DFT results

Q: What does r2SCAN meta-GGA give for orthorhombic iron tetraboride?
A: The mean phonon frequency ⟨ω⟩ for Fe atoms is 277 cm⁻¹ and the mean phonon frequency ⟨ω⟩ for B atoms is 616 cm⁻¹.

Q: What does r2SCAN meta-GGA give for Y2Pt2O7 (space group Fd-3m)?
A: The mean phonon frequency ⟨ω⟩ for Y atoms is 183 cm⁻¹, the mean phonon frequency ⟨ω⟩ for Pt atoms is 203 cm⁻¹ and the mean phonon frequency ⟨ω⟩ for O atoms is 484 cm⁻¹.

Q: What does r2SCAN+U give for Mn2InTaO6 (space group R3)?
A: The mean phonon frequency ⟨ω⟩ for Mn atoms is 187 cm⁻¹, the mean phonon frequency ⟨ω⟩ for In atoms is 175 cm⁻¹, the mean phonon frequency ⟨ω⟩ for Ta atoms is 171 cm⁻¹ and the mean phonon frequency ⟨ω⟩ for O atoms is 420 cm⁻¹.

Task: estimate the r2SCAN+rVV10 result for vanadium pentafluoride (space group P2₁2₁2₁).
Answer: mean phonon frequency ⟨ω⟩ for V atoms 388 cm⁻¹ and mean phonon frequency ⟨ω⟩ for F atoms 333 cm⁻¹

Q: What does r2SCAN meta-GGA give for BaSn(PO₄)₂ (space group P3̄)?
A: The mean phonon frequency ⟨ω⟩ for Ba atoms is 82 cm⁻¹, the mean phonon frequency ⟨ω⟩ for Sn atoms is 215 cm⁻¹, the mean phonon frequency ⟨ω⟩ for P atoms is 650 cm⁻¹ and the mean phonon frequency ⟨ω⟩ for O atoms is 507 cm⁻¹.

Task: estimate the r2SCAN meta-GGA result for La₂Fe₂O₃S₂ (space group I4/mmm).
Answer: mean phonon frequency ⟨ω⟩ for La atoms 135 cm⁻¹, mean phonon frequency ⟨ω⟩ for Fe atoms 156 cm⁻¹, mean phonon frequency ⟨ω⟩ for O atoms 372 cm⁻¹ and mean phonon frequency ⟨ω⟩ for S atoms 206 cm⁻¹

Q: What does r2SCAN meta-GGA give for barium zirconate (space group R3̄c)?
A: The mean phonon frequency ⟨ω⟩ for Ba atoms is 96 cm⁻¹, the mean phonon frequency ⟨ω⟩ for Zr atoms is 231 cm⁻¹ and the mean phonon frequency ⟨ω⟩ for O atoms is 356 cm⁻¹.

Task: estimate the r2SCAN meta-GGA result for SrCo₂Ge₂ (space group I4/mmm).
Answer: mean phonon frequency ⟨ω⟩ for Sr atoms 125 cm⁻¹, mean phonon frequency ⟨ω⟩ for Co atoms 192 cm⁻¹ and mean phonon frequency ⟨ω⟩ for Ge atoms 172 cm⁻¹

Task: estimate the r2SCAN meta-GGA result for NbNiSi (space group Pnma).
Answer: mean phonon frequency ⟨ω⟩ for Nb atoms 188 cm⁻¹, mean phonon frequency ⟨ω⟩ for Ni atoms 204 cm⁻¹ and mean phonon frequency ⟨ω⟩ for Si atoms 358 cm⁻¹

Q: What does r2SCAN meta-GGA give for Y₂Cu₂O₅ (space group C2/m)?
A: The mean phonon frequency ⟨ω⟩ for Y atoms is 172 cm⁻¹, the mean phonon frequency ⟨ω⟩ for Cu atoms is 226 cm⁻¹ and the mean phonon frequency ⟨ω⟩ for O atoms is 398 cm⁻¹.

Q: What does r2SCAN meta-GGA give for NaBeAs (space group P6₃/mmc)?
A: The mean phonon frequency ⟨ω⟩ for Na atoms is 150 cm⁻¹, the mean phonon frequency ⟨ω⟩ for Be atoms is 480 cm⁻¹ and the mean phonon frequency ⟨ω⟩ for As atoms is 157 cm⁻¹.

Task: estimate the r2SCAN meta-GGA result for SrMgSn(PO₄)₂ (space group P1̄).
Answer: mean phonon frequency ⟨ω⟩ for Sr atoms 125 cm⁻¹, mean phonon frequency ⟨ω⟩ for Mg atoms 340 cm⁻¹, mean phonon frequency ⟨ω⟩ for Sn atoms 127 cm⁻¹, mean phonon frequency ⟨ω⟩ for P atoms 637 cm⁻¹ and mean phonon frequency ⟨ω⟩ for O atoms 490 cm⁻¹

Task: estimate the r2SCAN+rVV10 result for thallium(I) oxalate (space group P2₁/c).
Answer: mean phonon frequency ⟨ω⟩ for Tl atoms 53 cm⁻¹, mean phonon frequency ⟨ω⟩ for C atoms 945 cm⁻¹ and mean phonon frequency ⟨ω⟩ for O atoms 468 cm⁻¹

Q: What does r2SCAN+rVV10 give for Ba₂InGaSe₅ (space group Cmc2₁)?
A: The mean phonon frequency ⟨ω⟩ for Ba atoms is 88 cm⁻¹, the mean phonon frequency ⟨ω⟩ for In atoms is 107 cm⁻¹, the mean phonon frequency ⟨ω⟩ for Ga atoms is 168 cm⁻¹ and the mean phonon frequency ⟨ω⟩ for Se atoms is 129 cm⁻¹.

Q: What does r2SCAN+rVV10 give for MgGaAlTe₄ (space group I4̄)?
A: The mean phonon frequency ⟨ω⟩ for Mg atoms is 225 cm⁻¹, the mean phonon frequency ⟨ω⟩ for Ga atoms is 162 cm⁻¹, the mean phonon frequency ⟨ω⟩ for Al atoms is 280 cm⁻¹ and the mean phonon frequency ⟨ω⟩ for Te atoms is 101 cm⁻¹.

Q: What does r2SCAN meta-GGA give for barium indate (space group Pmm2)?
A: The mean phonon frequency ⟨ω⟩ for Ba atoms is 108 cm⁻¹, the mean phonon frequency ⟨ω⟩ for In atoms is 164 cm⁻¹ and the mean phonon frequency ⟨ω⟩ for O atoms is 337 cm⁻¹.

Q: What does r2SCAN+U give for Ba5Y8Mn4O21 (space group I4/m)?
A: The mean phonon frequency ⟨ω⟩ for Ba atoms is 98 cm⁻¹, the mean phonon frequency ⟨ω⟩ for Y atoms is 195 cm⁻¹, the mean phonon frequency ⟨ω⟩ for Mn atoms is 226 cm⁻¹ and the mean phonon frequency ⟨ω⟩ for O atoms is 357 cm⁻¹.

Task: estimate the r2SCAN meta-GGA result for BeSiP₂ (space group I4̄2d).
Answer: mean phonon frequency ⟨ω⟩ for Be atoms 511 cm⁻¹, mean phonon frequency ⟨ω⟩ for Si atoms 369 cm⁻¹ and mean phonon frequency ⟨ω⟩ for P atoms 324 cm⁻¹

Task: estimate the r2SCAN meta-GGA result for kurgantaite (SrCaB₅O₉Cl·H₂O).
Answer: mean phonon frequency ⟨ω⟩ for Sr atoms 114 cm⁻¹, mean phonon frequency ⟨ω⟩ for Ca atoms 191 cm⁻¹, mean phonon frequency ⟨ω⟩ for H atoms 1681 cm⁻¹, mean phonon frequency ⟨ω⟩ for B atoms 889 cm⁻¹, mean phonon frequency ⟨ω⟩ for O atoms 564 cm⁻¹ and mean phonon frequency ⟨ω⟩ for Cl atoms 139 cm⁻¹

Task: estimate the r2SCAN meta-GGA result for Y2Cu2O2SeS (space group P4mm).
Answer: mean phonon frequency ⟨ω⟩ for Y atoms 177 cm⁻¹, mean phonon frequency ⟨ω⟩ for Cu atoms 92 cm⁻¹, mean phonon frequency ⟨ω⟩ for O atoms 442 cm⁻¹, mean phonon frequency ⟨ω⟩ for Se atoms 136 cm⁻¹ and mean phonon frequency ⟨ω⟩ for S atoms 229 cm⁻¹

Q: What does r2SCAN meta-GGA give for calcite-type indium borate?
A: The mean phonon frequency ⟨ω⟩ for In atoms is 172 cm⁻¹, the mean phonon frequency ⟨ω⟩ for B atoms is 902 cm⁻¹ and the mean phonon frequency ⟨ω⟩ for O atoms is 515 cm⁻¹.

Q: What does r2SCAN+U give for Mg₂MnAsO₆ (space group P1)?
A: The mean phonon frequency ⟨ω⟩ for Mg atoms is 339 cm⁻¹, the mean phonon frequency ⟨ω⟩ for Mn atoms is 277 cm⁻¹, the mean phonon frequency ⟨ω⟩ for As atoms is 302 cm⁻¹ and the mean phonon frequency ⟨ω⟩ for O atoms is 473 cm⁻¹.

Task: estimate the r2SCAN+rVV10 result for cesium uranyl chloride (space group C2/m).
Answer: mean phonon frequency ⟨ω⟩ for Cs atoms 57 cm⁻¹, mean phonon frequency ⟨ω⟩ for U atoms 129 cm⁻¹, mean phonon frequency ⟨ω⟩ for O atoms 402 cm⁻¹ and mean phonon frequency ⟨ω⟩ for Cl atoms 149 cm⁻¹

Q: What does r2SCAN+U give for CsMn₂V₂O₇Cl (space group Pma2)?
A: The mean phonon frequency ⟨ω⟩ for Cs atoms is 46 cm⁻¹, the mean phonon frequency ⟨ω⟩ for Mn atoms is 170 cm⁻¹, the mean phonon frequency ⟨ω⟩ for V atoms is 413 cm⁻¹, the mean phonon frequency ⟨ω⟩ for O atoms is 420 cm⁻¹ and the mean phonon frequency ⟨ω⟩ for Cl atoms is 144 cm⁻¹.